| compound | functional | remark | result |
|---|---|---|---|
| AlAs(110)/hexagonal Si3N4(10-10) | r2SCAN+rVV10 with HSE06 band edges | - | valence-band edge of AlAs above that of Si3N4 0.65 eV; conduction-band edge of AlAs above that of Si3N4 -3.16 eV |
| HfSe3(001) covered by CuAl(10-1) | r2SCAN+rVV10 | - | smallest cross-interface atomic separation 2.37 Å; interface dipole Δ -0.51 eV |
| SiO2(100) (P4_12_12)/MgWO4(010) | r2SCAN+rVV10 with HSE06 band edges | - | valence-band edge of SiO2 above that of MgWO4 0.26 eV; conduction-band edge of SiO2 above that of MgWO4 3.00 eV |
| R-3m PtCoO2(0001) on P4/nmm LaCuOS(001) | r2SCAN+rVV10 | - | smallest cross-interface atomic separation 2.34 Å; interface dipole Δ 1.22 eV |
| Cd(0001) coating on WB(110) | r2SCAN+rVV10 | - | work of separation 1.78 J/m²; work of adhesion (capped at twice the metal surface energy) 0.92 J/m²; wetting angle θ 0 °; vertical distance across the interface 2.09 Å |
| crystalline MoTiN2/a-HfO2, with 7 interfacial O atoms per nm² | r2SCAN | a learned potential made the glass | work function of the separated electrode 6.336 eV |
| RuB2/CdS(10-10) Schottky contact | r2SCAN | - | interfacial energy γ 1.74 J/m² |
| P63/mmc Ti(10-10) on Pnma BiCuS2(001) | r2SCAN+rVV10 | - | smallest cross-interface atomic separation 2.30 Å; interface dipole Δ -1.13 eV |
| Sb2S3(100) covered by Sb2Se3(100) | r2SCAN+rVV10 | - | work of separation 0.43 J/m²; smallest cross-interface atomic separation 3.38 Å; interface dipole Δ -0.08 eV |
| Au5Sn/c-BN(110) Schottky contact | r2SCAN | - | interfacial energy γ 3.22 J/m² |
| NaYS2(0001) covered by ScVO4(100) | r2SCAN+rVV10 | - | work of separation 0.34 J/m²; smallest cross-interface atomic separation 2.37 Å; interface dipole Δ 1.47 eV |
| SnTe(111) covered by LaCuOSe(100) | r2SCAN+rVV10 | - | work of separation 0.70 J/m²; smallest cross-interface atomic separation 2.19 Å; interface dipole Δ -0.90 eV |
| Fm-3m Pt(100) on I41/a BaWO4(001) | r2SCAN+rVV10 | - | smallest cross-interface atomic separation 2.16 Å; interface dipole Δ 1.64 eV |
| Pt3Pb/Ge(110) Schottky contact | r2SCAN with HSE06 band edges | this method failed its lab check | n-type SBH 0.67 eV; p-type SBH -0.02 eV |
| TlBiTe2(10-14)/Ca2Si(100) | r2SCAN+rVV10 with HSE06 band edges | - | conduction-band edge of TlBiTe2 above that of Ca2Si -1.11 eV |
| Ti3Pd5/GaN(10-10) Schottky contact | r2SCAN with HSE06 band edges | this method failed its lab check | n-type SBH 0.65 eV; p-type SBH 2.51 eV |
| PtSeTe/Mo0.5W0.5S2 van der Waals heterostructure | HSE06 with r2SCAN's spin-orbit shift | - | calculated Eg(Mo0.5W0.5S2) 2.051 eV; calculated Eg(PtSeTe) 1.131 eV |
| orthorhombic BaTiO3(010) covered by NiAl(110) | r2SCAN+rVV10 | - | smallest cross-interface atomic separation 1.81 Å; interface dipole Δ 1.25 eV |
| a-Mg0.5Zn0.5O0.73N0.18/4H-SiC | r2SCAN | a learned potential made the glass | gate dielectric density 4.023 g/cm³; electronic dielectric constant of the gate insulator 3.983 |
| largely disordered Zr3Cr/a-HfO2, with 4.5 interfacial O atoms per nm² | r2SCAN | a learned potential made the glass; this method failed its lab check | effective workfunction Φ_eff 3.572 eV |
| VIr3/6H-SiC(000-1) Schottky contact | r2SCAN with HSE06 band edges | this method failed its lab check | n-type SBH 1.62 eV; p-type SBH 1.29 eV |
| Fd-3m LaRh2(110) on Pnma CaTiO3(100) | r2SCAN+rVV10 | this method failed a lab check: work of separation | work of separation 1.78 J/m² |
| InGaP (93.75% In)/InGaAs (56.25% In) interface on a (001) InP substrate | HSE06 + SOC | - | conduction-band edge of In0.5625Ga0.4375As above that of In0.9375Ga0.0625P -0.331 eV; valence-band edge of In0.9375Ga0.0625P above that of In0.5625Ga0.4375As -0.433 eV; calculated Eg(In0.9375Ga0.0625P) 1.365 eV; calculated Eg(In0.5625Ga0.4375As) 0.601 eV |
| In(101) coating on BiOCl(001) | r2SCAN+rVV10 | this method failed its lab check | work of separation 0.31 J/m²; work of adhesion (capped at twice the metal surface energy) 0.31 J/m²; wetting angle θ 114 ° |
| P63mc GaN(0001)A on P21/c Ag2SiS3(10-1) | r2SCAN+rVV10 with HSE06 band edges | - | valence-band edge of GaN above that of Ag2SiS3 -0.57 eV; conduction-band edge of GaN above that of Ag2SiS3 0.12 eV |
| FeNi3(111) covered by Zr(0001) | r2SCAN+rVV10 | - | work of separation 4.51 J/m²; smallest cross-interface atomic separation 2.45 Å; Φ(Zr) − Φ(FeNi3) -0.75 eV |
| Zn3Mn/a-ZrO2 | r2SCAN with HSE06 band edges | a learned potential made the glass; doubtful | p-type SBH 4.095 eV |
| rhombohedral Al2O3(0001) covered by CdAs2(100) | r2SCAN+rVV10 | - | work of separation 0.91 J/m²; smallest cross-interface atomic separation 2.32 Å; interface dipole Δ 1.38 eV |
| SiGe (84.375% Ge)/SiGe (96.875% Ge) interface on a (001) Si0.15625Ge0.84375 substrate | HSE06 + SOC | - | conduction-band edge of Si0.03125Ge0.96875 above that of Si0.15625Ge0.84375 -0.032 eV; valence-band edge of Si0.15625Ge0.84375 above that of Si0.03125Ge0.96875 -0.128 eV; calculated Eg(Si0.15625Ge0.84375) 0.903 eV; calculated Eg(Si0.03125Ge0.96875) 0.743 eV |
| TaB2(0001)/In6WO12(0001) stack | r2SCAN+rVV10 with HSE06 band edges | this method failed a lab check: a barrier's change between two metals on one substrate | n-type SBH 0.20 eV; p-type SBH 3.52 eV |
| Sr2PdO3(001) covered by AgLaOS(001) | r2SCAN+rVV10 | - | work of separation 0.93 J/m²; smallest cross-interface atomic separation 2.22 Å; interface dipole Δ 1.49 eV |
| CoSi2/InGaAs2(001) Schottky contact | r2SCAN with HSE06 band edges | this method failed a lab check: a barrier's change between two contacts on one III–V crystal; this method failed a lab check: a barrier's change between two nitrides or other such compounds on Si or Ge | n-type SBH 0.04 eV; p-type SBH 0.48 eV |